Relaxed structures from a DFT study of Ni on Si's site near the interface of pseudomorphic Si0.75Ge0.25 on Si(001)

They can include metastable forms and reference structures, such as a clean host or a free molecule. Learned potentials proposed many of the starting structures, and made any amorphous part.

A periodic cell (Ge30NiSi209, charge +1, net moment 1 μB), relaxed in r2SCAN:
240
Lattice="12.174 0 0 0 12.174 0 0 0 32.9198" pbc="T T T"
Si 7.913 0.603 0.691
Si 11.561 1.858 0.695
Si 3.036 3.036 0.714
Si 6.679 4.291 0.693
Ge 10.342 5.48 0.718
Si 1.827 6.688 0.713
Si 5.468 7.93 0.71
Ge 9.12 9.139 0.717
Ge 0.627 10.313 0.694
Si 4.267 11.57 0.719
Ge 0.01 0.03 2.09
Si 3.655 1.222 2.085
Ge 7.308 2.449 2.085
Si 10.966 3.638 2.109
Si 2.404 4.855 2.066
Si 6.105 6.114 2.059
Si 9.75 7.316 2.123
Si 1.228 8.486 2.112
Si 4.855 9.744 2.091
Si 8.471 10.984 2.091
Ge 4.246 5.506 3.44
Si 7.91 6.719 3.441
Si 1.857 0.621 3.472
Si 5.467 1.808 3.462
Si 9.159 3.037 3.48
Si 0.598 4.283 3.464
Si 11.578 7.905 3.482
Si 3.036 9.145 3.47
Si 6.668 10.362 3.465
Ge 10.303 11.578 3.499
Si 6.085 0.015 4.841
Si 3.608 7.328 4.843
Si 7.293 8.526 4.794
Si 10.97 9.724 4.834
Si 2.46 10.985 4.827
Si 9.716 1.252 4.898
Ge 1.202 2.446 4.876
Ge 4.865 3.637 4.877
Ge 8.529 4.887 4.856
Si 0 6.087 4.861
Si 7.883 0.652 6.227
Si 1.817 6.697 6.227
Ge 5.476 7.895 6.206
Ge 9.131 9.092 6.208
Ge 0.612 10.391 6.229
Si 4.256 11.633 6.199
Si 11.525 1.841 6.281
Si 3.026 3.063 6.284
Si 6.704 4.264 6.263
Si 10.376 5.475 6.259
Si 3.652 1.241 7.621
Si 7.301 2.454 7.622
Si 2.424 4.891 7.625
Si 6.074 6.064 7.625
Si 9.718 7.26 7.625
Si 1.199 8.517 7.577
Ge 4.878 9.803 7.59
Ge 8.534 10.986 7.618
Si 12.169 0.051 7.658
Si 10.943 3.667 7.655
Si 1.835 0.665 9.004
Si 5.475 1.867 8.976
Si 9.108 3.048 9.019
Si 0.613 4.28 9.009
Si 4.257 5.456 8.99
Si 7.896 6.653 8.984
Ge 11.552 7.933 9.006
Ge 2.993 9.184 8.98
Si 6.697 10.372 9.001
Si 10.366 11.592 9.03
Ge 6.119 0.047 10.376
Si 9.729 1.23 10.379
Si 1.261 2.491 10.389
Si 4.867 3.655 10.378
Si 8.465 4.864 10.386
Si 0.006 6.085 10.381
Ge 3.64 7.304 10.373
Ge 7.319 8.516 10.369
Si 10.934 9.772 10.41
Si 2.367 11.012 10.371
Ge 4.212 11.62 11.749
Si 7.948 0.645 11.796
Ge 11.598 1.813 11.754
Si 3.074 3.108 11.798
Si 6.641 4.278 11.793
Ge 10.317 5.514 11.751
Si 1.808 6.699 11.789
Si 5.465 7.897 11.791
Si 9.121 9.165 11.792
Si 0.59 10.367 11.759
Si 7.337 2.476 13.138
Si 9.645 7.325 13.145
Si 1.191 8.541 13.108
Si 3.621 1.269 13.158
Ge 11.008 3.68 13.183
Si 2.55 4.951 13.189
Si 5.971 6.075 13.192
Ge 4.875 9.758 13.165
Si 8.521 10.982 13.159
Si 0.008 12.146 13.166
Ni 3.85 6.757 13.615
Si 1.841 0.559 14.514
Ge 5.483 1.866 14.536
Si 9.127 3.086 14.544
Si 0.733 4.278 14.537
Si 7.829 6.683 14.544
Ge 11.521 7.924 14.515
Si 3.013 9.071 14.512
Si 10.353 11.556 14.521
Si 6.725 10.365 14.556
Si 3.689 7.196 15.826
Ge 9.725 1.221 15.91
Ge 1.248 2.404 15.924
Si 8.506 4.883 15.913
Ge 0.013 6.058 15.931
Si 7.311 8.525 15.905
Si 10.942 9.762 15.919
Si 2.44 10.921 15.905
Si 6.086 12.165 15.925
Si 4.877 3.682 15.97
Si 5.483 7.864 17.227
Si 7.887 0.591 17.303
Si 11.567 1.818 17.31
Si 3.085 3.032 17.311
Si 6.707 4.26 17.294
Si 10.323 5.455 17.296
Si 1.893 6.653 17.263
Si 9.132 9.12 17.278
Si 0.612 10.331 17.267
Si 4.261 11.535 17.265
Si 6.096 6.08 18.647
Si 9.744 7.295 18.641
Si 1.251 8.502 18.617
Si 4.861 9.698 18.614
Si 8.518 10.937 18.646
Si 0.009 12.156 18.645
Si 3.665 1.184 18.651
Si 7.306 2.423 18.656
Si 10.952 3.641 18.659
Si 2.45 4.848 18.664
Si 1.832 0.589 20.008
Si 5.484 1.806 20.011
Si 9.133 3.023 20.019
Si 0.611 4.25 20.011
Si 4.275 5.466 20.014
Si 7.921 6.689 20.009
Si 11.588 7.889 19.983
Si 3.052 9.112 20
Si 6.691 10.313 19.99
Si 10.353 11.544 20.001
Si 9.747 1.194 21.37
Si 1.221 2.419 21.366
Si 4.875 3.635 21.371
Si 8.524 4.856 21.368
Si 0.006 6.076 21.368
Si 3.658 7.291 21.37
Si 7.308 8.507 21.371
Si 10.972 9.717 21.354
Si 2.442 10.939 21.367
Si 6.09 12.146 21.359
Si 7.918 0.583 22.723
Si 11.571 1.81 22.729
Si 3.046 3.032 22.728
Si 6.7 4.245 22.73
Si 10.351 5.467 22.726
Si 1.831 6.685 22.729
Si 5.483 7.9 22.731
Si 9.142 9.115 22.721
Si 0.614 10.331 22.725
Si 4.267 11.55 22.727
Si 3.655 1.205 24.086
Si 7.308 2.414 24.083
Si 10.96 3.64 24.087
Si 2.437 4.858 24.089
Si 6.09 6.073 24.09
Si 9.743 7.291 24.088
Si 1.221 8.51 24.091
Si 4.875 9.727 24.09
Si 8.532 10.94 24.088
Si 0.006 12.159 24.088
Si 1.83 0.599 25.449
Si 5.482 1.814 25.446
Si 9.133 3.029 25.446
Si 0.61 4.252 25.45
Si 4.263 5.468 25.449
Si 7.917 6.684 25.449
Si 3.047 9.123 25.45
Si 6.702 10.335 25.448
Si 11.567 7.903 25.451
Si 10.353 11.556 25.452
Si 9.743 1.209 26.813
Si 1.22 2.428 26.811
Si 4.872 3.641 26.807
Si 8.521 4.855 26.808
Si 0 6.078 26.812
Si 3.654 7.296 26.807
Si 7.309 8.511 26.81
Si 10.96 9.73 26.813
Si 2.439 10.95 26.81
Si 6.089 12.163 26.809
Si 7.912 0.603 28.171
Si 11.569 1.824 28.174
Si 3.047 3.039 28.17
Si 6.694 4.251 28.171
Si 10.345 5.467 28.17
Si 1.828 6.692 28.17
Si 5.48 7.904 28.166
Si 9.132 9.126 28.173
Si 0.613 10.343 28.17
Si 4.262 11.561 28.173
Si 3.654 1.216 29.535
Si 7.3 2.427 29.535
Si 10.957 3.649 29.54
Si 2.438 4.868 29.53
Si 6.08 6.079 29.53
Si 9.734 7.295 29.527
Si 1.222 8.52 29.532
Si 4.874 9.73 29.525
Si 8.522 10.955 29.534
Si 0.006 12.171 29.531
Si 1.828 0.608 30.896
Si 5.474 1.826 30.904
Si 9.124 3.039 30.895
Si 0.616 4.263 30.894
Si 4.256 5.479 30.9
Si 7.903 6.695 30.886
Si 11.563 7.906 30.88
Si 3.054 9.124 30.892
Si 6.691 10.349 30.891
Si 10.351 11.572 30.888
Si 8.495 4.867 32.242
Si 0.018 6.097 32.249
Si 7.275 8.516 32.246
Si 10.953 9.735 32.224
Si 2.472 10.96 32.244
Si 9.742 1.218 32.262
Si 1.219 2.438 32.257
Si 4.856 3.654 32.267
Si 3.649 7.304 32.27
Si 6.085 12.172 32.262

A periodic cell (Ge30NiSi209), relaxed in r2SCAN:
240
Lattice="12.174 0 0 0 12.174 0 0 0 32.9198" pbc="T T T"
Si 7.921 0.594 0.703
Si 11.568 1.85 0.703
Si 3.043 3.025 0.72
Si 6.686 4.279 0.706
Ge 10.35 5.475 0.732
Si 1.834 6.679 0.718
Si 5.476 7.918 0.719
Ge 9.126 9.131 0.728
Ge 0.634 10.303 0.699
Si 4.275 11.557 0.724
Ge 0.025 0.021 2.098
Si 3.669 1.208 2.091
Ge 7.319 2.435 2.106
Si 10.977 3.629 2.12
Si 2.416 4.845 2.072
Si 6.119 6.103 2.074
Si 9.764 7.312 2.143
Si 1.239 8.476 2.119
Si 4.867 9.732 2.102
Si 8.484 10.975 2.107
Si 1.877 0.602 3.481
Si 5.476 1.785 3.483
Si 9.177 3.024 3.5
Si 0.615 4.269 3.474
Ge 4.259 5.488 3.454
Si 7.927 6.703 3.462
Si 11.599 7.9 3.503
Si 3.049 9.128 3.481
Si 6.681 10.345 3.481
Ge 10.325 11.564 3.514
Si 7.313 8.511 4.816
Si 2.479 10.966 4.844
Si 9.748 1.238 4.915
Ge 1.232 2.429 4.882
Ge 4.882 3.619 4.894
Ge 8.554 4.872 4.885
Si 0.023 6.073 4.874
Si 3.624 7.311 4.856
Si 11.003 9.721 4.865
Si 6.094 12.162 4.868
Si 7.909 0.628 6.231
Si 1.839 6.673 6.246
Ge 5.49 7.873 6.224
Ge 9.162 9.075 6.224
Si 4.263 11.593 6.236
Si 11.569 1.822 6.295
Si 3.047 3.043 6.306
Si 6.719 4.245 6.284
Si 10.414 5.454 6.284
Ge 0.65 10.39 6.277
Si 3.673 1.217 7.645
Si 7.336 2.425 7.625
Si 6.082 6.044 7.648
Si 9.746 7.242 7.642
Si 1.221 8.488 7.606
Ge 4.881 9.755 7.64
Ge 8.562 10.971 7.629
Si 0.055 0.068 7.716
Si 11.019 3.641 7.673
Si 2.45 4.871 7.654
Si 5.513 1.82 8.976
Si 9.17 3.014 8.988
Si 4.274 5.421 9.03
Si 7.916 6.642 8.977
Ge 11.578 7.911 9.036
Si 6.728 10.336 9.009
Si 10.402 11.581 9.04
Si 1.891 0.709 9.102
Si 0.665 4.268 9.072
Ge 2.996 9.097 9.054
Si 8.537 4.831 10.32
Ge 6.149 0.005 10.384
Si 9.787 1.223 10.385
Si 4.934 3.601 10.38
Si 0.049 6.076 10.445
Ge 7.302 8.482 10.385
Si 10.951 9.758 10.423
Si 2.394 10.979 10.39
Ge 3.608 7.191 10.502
Si 1.407 2.579 10.555
Si 6.766 4.22 11.698
Ge 10.313 5.513 11.73
Si 7.991 0.618 11.786
Ge 11.648 1.841 11.769
Si 5.485 7.822 11.8
Si 9.123 9.148 11.778
Si 0.597 10.373 11.768
Ge 4.253 11.529 11.761
Si 3.3 3.201 12.021
Si 1.757 6.605 11.963
Si 7.362 2.438 13.117
Si 6.01 5.946 13.09
Si 9.625 7.313 13.135
Si 1.172 8.548 13.145
Si 3.685 1.188 13.15
Ge 11.008 3.71 13.182
Ge 4.857 9.656 13.191
Si 8.525 10.956 13.153
Si 0.017 12.157 13.173
Si 3.994 4.914 13.901
Ni 2.207 6.143 14.138
Si 0.727 4.453 14.43
Si 1.847 0.61 14.502
Ge 5.542 1.737 14.535
Si 9.125 3.083 14.53
Si 7.807 6.643 14.498
Ge 11.464 7.976 14.519
Si 6.72 10.313 14.536
Si 10.344 11.568 14.512
Si 2.969 9.12 14.569
Ge 1.247 2.522 15.813
Si 4.805 3.636 15.77
Si 3.526 7.205 15.796
Ge 9.714 1.23 15.898
Si 8.48 4.876 15.885
Ge 12.13 6.12 15.948
Si 7.267 8.471 15.875
Si 10.896 9.795 15.932
Si 2.401 10.976 15.901
Si 6.106 12.086 15.933
Si 11.57 1.876 17.246
Si 3.068 3.06 17.246
Si 6.618 4.27 17.183
Si 5.394 7.837 17.16
Si 7.88 0.584 17.298
Si 10.263 5.467 17.295
Si 1.813 6.742 17.319
Si 9.075 9.119 17.262
Si 0.576 10.372 17.268
Si 4.236 11.545 17.259
Si 12.16 0.035 18.613
Si 3.64 1.219 18.61
Si 7.244 2.449 18.585
Si 10.928 3.657 18.634
Si 2.42 4.873 18.62
Si 6.04 6.074 18.587
Si 9.704 7.313 18.637
Si 4.82 9.681 18.575
Si 8.491 10.937 18.645
Si 1.183 8.559 18.658
Si 1.813 0.619 19.981
Si 5.452 1.826 19.983
Si 9.079 3.043 19.964
Si 0.591 4.267 19.984
Si 4.237 5.477 19.987
Si 7.864 6.692 19.97
Si 11.533 7.92 19.999
Si 3.022 9.136 19.998
Si 6.644 10.315 19.965
Si 10.33 11.571 19.978
Si 9.701 1.219 21.335
Si 1.196 2.439 21.347
Si 4.847 3.652 21.35
Si 8.49 4.87 21.335
Si 7.27 8.513 21.347
Si 6.057 12.159 21.33
Si 12.156 6.09 21.351
Si 3.631 7.303 21.352
Si 10.936 9.75 21.354
Si 2.421 10.968 21.352
Si 7.884 0.595 22.7
Si 11.536 1.827 22.7
Si 3.021 3.046 22.713
Si 6.675 4.257 22.711
Si 10.323 5.476 22.701
Si 1.807 6.696 22.716
Si 5.454 7.91 22.718
Si 9.104 9.131 22.706
Si 0.593 10.351 22.712
Si 4.242 11.571 22.716
Si 12.153 0.004 24.07
Si 3.635 1.222 24.078
Si 7.285 2.425 24.067
Si 10.936 3.651 24.069
Si 2.417 4.87 24.078
Si 6.071 6.083 24.078
Si 9.722 7.303 24.067
Si 1.202 8.525 24.077
Si 4.852 9.741 24.077
Si 8.501 10.954 24.075
Si 1.807 0.611 25.437
Si 5.463 1.824 25.439
Si 9.113 3.035 25.433
Si 0.59 4.26 25.437
Si 4.246 5.475 25.441
Si 7.901 6.692 25.437
Si 11.549 7.911 25.436
Si 3.029 9.132 25.44
Si 6.679 10.345 25.441
Si 10.331 11.563 25.437
Si 9.728 1.215 26.805
Si 1.205 2.437 26.804
Si 4.86 3.65 26.803
Si 8.509 4.862 26.799
Si 12.161 6.086 26.802
Si 3.642 7.304 26.801
Si 7.296 8.518 26.801
Si 10.945 9.737 26.801
Si 2.422 10.96 26.801
Si 6.074 12.173 26.804
Si 7.901 0.606 28.168
Si 11.557 1.825 28.169
Si 3.036 3.042 28.167
Si 6.686 4.255 28.168
Si 10.336 5.469 28.165
Si 1.818 6.695 28.164
Si 5.472 7.907 28.162
Si 9.122 9.128 28.167
Si 0.601 10.345 28.164
Si 4.249 11.565 28.168
Si 3.648 1.219 29.535
Si 7.296 2.43 29.535
Si 10.951 3.65 29.538
Si 2.433 4.871 29.529
Si 6.076 6.082 29.53
Si 9.729 7.296 29.526
Si 1.216 8.521 29.529
Si 4.869 9.733 29.523
Si 8.517 10.956 29.532
Si 0 12.172 29.529
Si 1.825 0.604 30.897
Si 5.473 1.823 30.907
Si 9.123 3.037 30.9
Si 0.613 4.26 30.895
Si 4.255 5.475 30.902
Si 7.901 6.691 30.891
Si 11.561 7.903 30.882
Si 3.052 9.12 30.892
Si 6.69 10.345 30.893
Si 10.349 11.569 30.891
Si 10.954 9.731 32.229
Si 2.476 10.955 32.246
Si 9.745 1.214 32.268
Si 1.222 2.433 32.261
Si 4.861 3.65 32.273
Si 8.499 4.864 32.252
Si 0.021 6.094 32.253
Si 3.654 7.3 32.274
Si 7.279 8.512 32.252
Si 6.091 12.167 32.267

A periodic cell (Ge30NiSi209, charge -1, net moment 1 μB), relaxed in r2SCAN:
240
Lattice="12.174 0 0 0 12.174 0 0 0 32.9198" pbc="T T T"
Si 7.916 0.59 0.693
Si 11.566 1.844 0.696
Si 3.041 3.023 0.716
Si 6.682 4.277 0.695
Ge 10.345 5.464 0.718
Si 1.832 6.675 0.712
Si 5.472 7.915 0.71
Ge 9.123 9.125 0.717
Ge 0.631 10.3 0.695
Si 4.272 11.555 0.719
Ge 0.017 0.014 2.091
Si 3.665 1.203 2.086
Ge 7.312 2.432 2.089
Si 10.97 3.62 2.109
Si 2.41 4.838 2.067
Si 6.107 6.097 2.062
Si 9.751 7.295 2.122
Si 1.233 8.468 2.11
Si 4.861 9.726 2.091
Si 8.476 10.966 2.091
Ge 4.253 5.476 3.446
Si 7.914 6.692 3.444
Si 1.871 0.589 3.47
Si 5.476 1.778 3.47
Si 9.167 3.011 3.483
Si 0.608 4.254 3.463
Si 11.584 7.874 3.475
Si 3.046 9.114 3.468
Si 6.677 10.333 3.467
Ge 10.313 11.549 3.499
Si 3.617 7.298 4.847
Si 7.302 8.496 4.8
Si 10.977 9.686 4.828
Si 2.473 10.949 4.827
Si 6.097 12.153 4.848
Si 9.727 1.221 4.897
Ge 1.219 2.411 4.869
Ge 4.875 3.604 4.886
Ge 8.535 4.858 4.86
Si 0.009 6.056 4.856
Si 7.901 0.606 6.233
Si 1.827 6.652 6.227
Ge 5.486 7.856 6.212
Ge 9.146 9.056 6.21
Ge 0.626 10.33 6.219
Si 4.269 11.582 6.205
Si 11.548 1.794 6.268
Si 3.036 3.019 6.291
Si 6.715 4.222 6.273
Si 10.389 5.441 6.253
Si 3.661 1.188 7.623
Si 7.313 2.401 7.628
Si 10.971 3.62 7.628
Si 2.436 4.849 7.629
Si 6.088 6.023 7.633
Si 9.739 7.226 7.626
Si 1.214 8.464 7.586
Ge 4.889 9.754 7.609
Ge 8.552 10.942 7.633
Si 0.007 12.16 7.635
Si 1.834 0.58 8.984
Si 5.484 1.805 8.985
Si 9.15 2.992 8.987
Si 0.616 4.235 9.002
Si 4.27 5.41 8.996
Si 7.919 6.622 8.975
Ge 11.572 7.878 9.021
Ge 3.012 9.098 9.002
Si 6.719 10.31 9.015
Si 10.401 11.534 9.037
Si 1.247 2.406 10.337
Si 8.517 4.81 10.331
Si 9.753 1.178 10.37
Si 4.876 3.599 10.375
Si 0.05 6.037 10.407
Ge 3.67 7.232 10.418
Ge 7.316 8.456 10.397
Si 10.976 9.723 10.438
Si 2.381 10.936 10.374
Ge 6.118 12.148 10.391
Si 3.032 3.002 11.734
Si 6.715 4.239 11.721
Ge 10.325 5.487 11.74
Si 7.966 0.596 11.776
Ge 11.603 1.775 11.761
Si 1.852 6.586 11.82
Si 5.513 7.779 11.823
Si 9.141 9.132 11.79
Si 0.64 10.287 11.806
Ge 4.22 11.494 11.774
Si 3.632 1.188 13.118
Si 7.326 2.43 13.094
Ge 10.977 3.654 13.192
Si 2.591 4.811 13.178
Si 6.008 5.945 13.194
Si 9.681 7.31 13.154
Si 1.284 8.441 13.152
Ge 4.887 9.624 13.201
Si 8.529 10.954 13.157
Si 0.034 12.105 13.175
Ni 4.688 4.209 13.791
Si 1.875 0.501 14.525
Ge 5.415 2.009 14.489
Si 9.074 3.092 14.528
Si 0.72 4.239 14.492
Si 7.84 6.705 14.503
Ge 11.56 7.91 14.514
Si 10.356 11.551 14.519
Si 3.108 8.842 14.612
Si 6.701 10.414 14.553
Si 6.041 0.106 15.884
Ge 9.714 1.241 15.895
Ge 1.264 2.397 15.907
Si 4.591 4.527 15.927
Si 8.479 4.923 15.903
Ge 0.046 6.04 15.934
Si 7.283 8.551 15.901
Si 10.949 9.758 15.917
Si 2.48 10.809 15.887
Si 3.767 6.968 16.081
Si 6.602 4.416 17.241
Si 4.243 11.606 17.249
Si 7.851 0.654 17.279
Si 11.562 1.852 17.291
Si 3.072 3.215 17.256
Si 10.314 5.482 17.277
Si 5.49 7.961 17.332
Si 9.113 9.152 17.265
Si 0.612 10.362 17.265
Si 1.836 6.715 17.38
Si 0 0.022 18.628
Si 3.661 1.313 18.572
Si 7.228 2.525 18.579
Si 10.931 3.674 18.648
Si 9.735 7.33 18.637
Si 4.867 9.807 18.646
Si 8.495 10.991 18.624
Si 2.375 4.893 18.737
Si 6.122 6.171 18.717
Si 1.203 8.567 18.667
Si 1.834 0.674 19.959
Si 5.461 1.867 19.987
Si 9.076 3.081 19.969
Si 4.255 5.521 20.024
Si 11.549 7.945 20.012
Si 3.041 9.18 20.006
Si 6.692 10.386 20.013
Si 10.334 11.594 19.982
Si 0.551 4.285 20.058
Si 7.941 6.748 20.055
Si 9.709 1.251 21.336
Si 2.433 11.018 21.344
Si 6.08 0.045 21.358
Si 1.197 2.453 21.374
Si 4.859 3.684 21.369
Si 8.521 4.893 21.378
Si 12.146 6.127 21.391
Si 3.643 7.349 21.373
Si 7.305 8.571 21.39
Si 10.936 9.776 21.363
Si 7.905 0.639 22.723
Si 11.537 1.845 22.717
Si 3.03 3.071 22.725
Si 6.688 4.284 22.73
Si 1.816 6.731 22.73
Si 5.472 7.946 22.734
Si 9.126 9.172 22.747
Si 0.602 10.391 22.706
Si 4.255 11.604 22.719
Si 10.333 5.503 22.75
Si 12.154 0.025 24.084
Si 3.643 1.247 24.087
Si 7.3 2.459 24.09
Si 10.951 3.67 24.093
Si 2.425 4.897 24.086
Si 6.079 6.113 24.089
Si 9.724 7.333 24.099
Si 1.206 8.561 24.079
Si 4.86 9.774 24.085
Si 8.512 10.994 24.099
Si 1.814 0.632 25.443
Si 5.472 1.845 25.448
Si 4.254 5.497 25.446
Si 11.559 7.938 25.448
Si 3.035 9.158 25.443
Si 9.126 3.06 25.454
Si 0.605 4.279 25.451
Si 7.903 6.715 25.456
Si 6.685 10.371 25.452
Si 10.341 11.588 25.459
Si 6.077 0.019 26.813
Si 9.735 1.237 26.821
Si 1.214 2.454 26.812
Si 4.864 3.669 26.808
Si 8.514 4.884 26.813
Si 12.168 6.106 26.808
Si 3.643 7.325 26.802
Si 7.295 8.541 26.812
Si 10.949 9.757 26.815
Si 2.425 10.979 26.806
Si 7.905 0.619 28.174
Si 11.565 1.842 28.178
Si 3.043 3.055 28.171
Si 6.689 4.268 28.173
Si 10.343 5.487 28.17
Si 1.824 6.709 28.167
Si 5.471 7.922 28.165
Si 9.124 9.142 28.174
Si 0.606 10.36 28.17
Si 4.251 11.579 28.173
Si 0.002 0.01 29.533
Si 3.649 1.229 29.538
Si 7.295 2.44 29.537
Si 10.954 3.664 29.541
Si 2.434 4.882 29.529
Si 6.075 6.093 29.529
Si 9.73 7.308 29.529
Si 1.217 8.533 29.531
Si 4.866 9.744 29.525
Si 8.517 10.967 29.536
Si 1.827 0.611 30.898
Si 5.473 1.827 30.906
Si 9.124 3.041 30.895
Si 0.616 4.267 30.895
Si 4.255 5.481 30.901
Si 7.901 6.696 30.886
Si 11.562 7.909 30.881
Si 3.051 9.127 30.892
Si 6.689 10.349 30.891
Si 10.35 11.573 30.89
Si 8.494 4.864 32.242
Si 0.018 6.096 32.25
Si 7.274 8.513 32.245
Si 10.953 9.733 32.225
Si 2.472 10.959 32.245
Si 9.742 1.216 32.263
Si 1.22 2.437 32.259
Si 4.856 3.652 32.268
Si 3.649 7.302 32.269
Si 6.086 12.168 32.262
